Hf2Se3Te in P3m1, neutral Se vacancy (site 4 of 6), 36-atom cell by rMS-RPBEl => mean density of states in a window of roughly ±0.4 eV centred on E_F 0.320 states/eV per atom
Ti6NO2 in P-31m, neutral O vacancy, 27-atom cell by BLYP => mean density of states in a window of roughly ±0.4 eV centred on E_F 0.724 states/eV per atom
cubic PdSe2, Co substituting for Pd (Co_Pd), x_Co = 25% by r²SCAN+rVV10 => mean density of states in a window of roughly ±0.4 eV centred on E_F 0.605 states/eV per atom
Ir3HfY2 in P4/mmm, Ag substituting for Ir (Ag_Ir) (12-fold site), 1 of 27 replaced by r²SCAN+rVV10 (remark: doubtful) => mean density of states in a window of roughly ±0.4 eV centred on E_F 0.412 states/eV per atom